DFT results

When a single Al adatom on H-terminated Si(111) (one H per surface Si atom) (non-reacted adsorption configuration) is calculated with rev-vdW-DF2 (remark: the same calculation in r2SCAN+rVV10 missed its lab check), the adsorption energy relative to the isolated gas-phase atom (positive = exothermic) is 0.87 eV.